Formula; Symmetry; Case; Theory; Remark; Result
Al6TaTi; Cmmm; Sc_Ti center, 1 out of 4; DFT-PBEsol; -; "lattice parameter along the a axis 5.421 Å; lattice constant b 8.590 Å; unit-cell edge length c 5.424 Å; mean dopant-site bond length (CN = 12) 2.858 Å; relative change in volume per atom 1.226 %"
bcc Fe; Im-3m; Mo substituting for Fe, 1 in 32; DFT-r2SCAN; doubtful; "DOS near EF (about ±0.4 eV) 0.731 states/eV per atom; spin polarization near EF -46.51 %; net spin magnetic moment per cell 77.97 μ_B; largest local spin magnetic moment μ_spin 2.696 μ_B"
AgNi; R-3m; (10-10) facet, 6.2 Å thick film; DFT (LDA); doubtful; DOS near EF (about ±0.2 eV) 1.378 states/eV per atom
CoLiO2; P6_3mc; (11-20) facet, 7.1 Å thick film; revTPSS; doubtful: the gap is so narrow that the bands may be crossed or inverted; calculated minimum direct band gap 0.155 eV
BiNaSSe; R3m; Zn_Na center, 1 out of 7; DFT-PBEsol; -; "lattice parameter along the a axis 4.100 Å; unit-cell edge length c 20.29 Å; mean dopant-site bond length (CN = 6) 2.852 Å; relative change in volume per atom -1.072 %"
half-Heusler FeSbTi; -; (110) facet, 10.4 Å thick film; BLYP; -; WF 3.43 eV
O3-NaScO2; R-3m; neutral Sc vacancy, 28-atom cell, from the pure elements; DFT-PBEsol; -; energy of formation 13.32 eV
LiPZn; -; (110)-oriented film, approximately 14 Å thick, with Ag on the outermost Li sites; DFT-PBE; -; electron affinity 3.95 eV